Computed values

compound; symmetry; case; method; frequency below which heat is carried (50%) [cm-1]; frequency below which heat is carried (90%) [cm-1]
LuKP2O7; P2_1/c; at T = 300 K; DFT-r2SCAN; 41; 334